{"compound": "rhombohedral silver tantalate", "space_group": "R3c", "method": "r2SCANh", "calculated band gap [eV]": 3.21}
{"compound": "hcp holmium", "method": "r²SCAN", "lattice parameter along the a axis [Å]": 3.575, "cell length c [Å]": 5.717, "expt.": "a = 3.578 Å (hcp)"}